compound	case	theory	remark	0 K thermochemical threshold energy [eV]
appearance of Cl⁺ from gaseous ZrHCl3 under electron impact (co-products: ZrHCl2 + 2 e⁻)	-	ωB97M-V//ωB97X-D3(BJ)	not checked against measurements	18.05
the gas-phase ion-pair formation e⁻ + GaFI → GaI⁺ + F⁻ + e⁻	-	PBE0-D3(BJ)//ωB97X-D3(BJ)	not checked against measurements	9.04
gas-phase dissociative ionization e⁻ + AlCl2(OiPr) → AlCl2 + OiPr⁺ (rearranged) + 2 e⁻	-	CCSD(T)//ωB97X-D3(BJ)	not checked against measurements	10.68
electron-induced ion-pair dissociation of gaseous AlCl2(NSi2H6) into the AlCl2⁻ anion and a rearranged NSi2H6⁺ cation	-	r²SCAN-D4//ωB97X-D3(BJ)	not checked against measurements	8.41
the gas-phase ion-pair formation e⁻ + GeBr2I → GeBrI⁺ + Br⁻ + e⁻	-	r²SCAN-D4//ωB97X-D3(BJ)	not checked against measurements	7.59
gas-phase dissociative ionization e⁻ + ZrF4(NHMe2) → ZrF4⁺ + HNMe2 + 2 e⁻	-	ωB97M-V//ωB97X-D3(BJ)	not checked against measurements	14.95
dissociative ionization of gas-phase PdO2 by electron impact to give PdO⁺ + O + 2e⁻	-	r²SCAN-D4//ωB97X-D3(BJ)	not checked against measurements; a ground state's spin is unsure	12.03
the gas-phase dissociative ionization e⁻ + SiCl(NHMe) → Si(NHMe) + Cl⁺ + 2 e⁻	-	B2GP-PLYP-D3(BJ)//ωB97X-D3(BJ)	not checked against measurements	17.34
gas-phase dissociative electron attachment e⁻ + AlCl2(hfac) → AlCl(hfac) + Cl⁻	hfac: hexafluoroacetylacetonato	r²SCAN-D4//ωB97X-D3(BJ)	not checked against measurements	0.93
gas-phase ion-pair formation e⁻ + ZnCp → Zn⁺ + Cp⁻ + e⁻	-	r²SCAN-D4//ωB97X-D3(BJ)	not checked against measurements	8.51
dipolar dissociation (DD) channel e⁻ + CH2FCHF → F⁻ + [C2H3F]⁺ + e⁻ (gas phase)	parent molecule: 1,2-difluoroethyl radical	ωB97M-V//ωB97X-D3(BJ)	not checked against measurements	8.73
gas-phase dissociative ionization e⁻ + Ga(C5Me5) → Ga + C5Me5⁺ + 2 e⁻	-	ωB97M-V//ωB97X-D3(BJ)	not checked against measurements	10.18
gas-phase ion-pair formation e⁻ + SnH2(NMe2)2 → SnH(NMe2)2⁺ + H⁻ + e⁻	-	PBE0-D3(BJ)//ωB97X-D3(BJ)	not checked against measurements	8.55
DEA reaction of an isolated Cu(O2CH) molecule yielding Cu⁻ and neutral O2CH	-	PBE0-D3(BJ)//ωB97X-D3(BJ)	not checked against measurements	2.24
dipolar dissociation (DD) channel e⁻ + InH2Br → Br⁻ + [InH2]⁺ + e⁻ (gas phase)	-	PBE0-D3(BJ)//ωB97X-D3(BJ)	not checked against measurements	7.10
formation of the C2H4⁺/WCl5⁻ ion pair in electron collisions with free WCl5(C2H4) molecules	-	PBE0-D3(BJ)//ωB97X-D3(BJ)	not checked against measurements	7.27